Calculated properties

monoclinic SiGe₂N₄ (P2₁/m), [001], [010] shear strain component = +1.5%; PBE; harmonic mean of the directional hole effective masses 1.397 m_e; strain energy 0.635 meV per atom; shear stress 1.127 GPa
ScBi2GaO6 (R3); RPBE (remark: doubtful); harmonic mean of the directional hole effective masses 4.211 m_e